r2SCAN meta-GGA run on AlMgY (space group P-62m, no. 189) finished: yttrium phonon band centre = 121 cm-1, magnesium phonon band centre = 220 cm-1, aluminum phonon band centre = 229 cm-1
r2SCAN+U run on sodium tetrachlorocobaltate (space group Pnma, no. 62) finished: sodium phonon band centre = 147 cm-1, cobalt phonon band centre = 176 cm-1, chlorine phonon band centre = 154 cm-1
r2SCAN meta-GGA run on Li2ZrN2 (space group P-3m1) finished: lithium phonon band centre = 464 cm-1, zirconium phonon band centre = 202 cm-1, nitrogen phonon band centre = 475 cm-1
r2SCAN meta-GGA run on strontium orthoplumbate (space group Pbam, no. 55) finished: strontium phonon band centre = 150 cm-1, lead phonon band centre = 129 cm-1, oxygen phonon band centre = 352 cm-1
r2SCAN+rVV10 run on PtO2N2 (space group R-3m) finished: platinum phonon band centre = 202 cm-1, oxygen phonon band centre = 535 cm-1, nitrogen phonon band centre = 497 cm-1
r2SCAN meta-GGA run on Cl3Nd3O6U (space group P63/m, no. 176) finished: neodymium phonon band centre = 118 cm-1, uranium phonon band centre = 159 cm-1, oxygen phonon band centre = 399 cm-1, chlorine phonon band centre = 167 cm-1
r2SCAN meta-GGA run on MnO6RhSr (space group P312, no. 149) finished: arithmetic mean of the phonon frequencies = 365 cm-1, first-moment Debye temperature = 701 K, max. phononic bandgap width = 70 cm-1, zero-point vibrational energy (ZPVE) = 67.9 meV atom⁻¹, constant-volume specific heat capacity at 298 K = 0.496 J g⁻¹ K⁻¹
r2SCAN meta-GGA run on Al10V (space group Fd-3m, no. 227) finished: vanadium phonon band centre = 281 cm-1, aluminum phonon band centre = 242 cm-1
r2SCAN meta-GGA run on F5InZr (space group P21/c, no. 14) finished: indium phonon band centre = 52 cm-1, zirconium phonon band centre = 246 cm-1, fluorine phonon band centre = 283 cm-1
r2SCAN meta-GGA run on Na6CoS4 (space group P63mc) finished: sodium phonon band centre = 161 cm-1, cobalt phonon band centre = 173 cm-1, sulfur phonon band centre = 199 cm-1
r2SCAN meta-GGA run on InAl3P4 (space group P-43m) finished: indium phonon band centre = 128 cm-1, aluminum phonon band centre = 304 cm-1, phosphorus phonon band centre = 302 cm-1
r2SCAN meta-GGA run on NiCo5S8 (space group F-43m) finished: nickel phonon band centre = 190 cm-1, cobalt phonon band centre = 231 cm-1, sulfur phonon band centre = 295 cm-1